DFT results

compound  space group  case  functional  remark  result
CaCu4As2  R-3m  -  BEEF-vdW  -  mean atomic volume 16.7 A^3/atom
BaCaPH  P63mc  -  rev-vdW-DF2  -  calculated minimum direct energy gap 1.694 eV
Sc2InAlN4  Cmmm  -  LDA  -  calculated VBM–CBM gap 0.75 eV
Ba2BeN2  I4/mmm  [100] axis strained uniaxially by -1.5%  PBEsol+D3(BJ)  without LO-TO splitting  highest phonon wavenumber at q = 0 (without LO–TO splitting) 1215 cm^-1
WCoNiSi3  Pmm2  -  PBEsol+DMFT  -  highest long-lived on-site d-electron moment in the paramagnetic (PM) phase 0.117 Bohr magnetons; largest instantaneous d-electron local moment 1.351 Bohr magnetons; QP mass enhancement 1.108
AuAgCuZn  F-43m  -  PBEsol  -  elastic stiffness c44 74.63 GPa; directionally averaged bare plasma frequency 8.997 eV; bulk resistivity × MFP, directional mean 7.764 10⁻¹⁶ Ω m²; νH 0.418
HfZrCN  I4_1md  -  PET-MAD-S 1.6 (machine-learned potential)  -  mean atomic volume 12.3 A^3/atom
ScZrW4  F-43m  -  HSE06  -  softest optical mode frequency at q = 0 (negative if unstable) 140.6 cm^-1
PdSe2Br2Cl4  P-1  -  HSE06+D3  -  calculated VBM–CBM gap 2.72 eV
NiSi  Immm  -  HISS  doubtful: it relaxed to a cell whose proportions differ from the given one's by over 8%  softest optical mode frequency at q = 0 (negative if unstable) 65.57 cm^-1
BaCaNi2Si2  P4mm  -  MACE-MPA-0 (machine-learned potential)  -  bulk modulus B 34 GPa
argyrodite Li6PO5Br  -  -  PBEsol  without LO-TO splitting  highest phonon wavenumber at q = 0 (without LO–TO splitting) 1010 cm^-1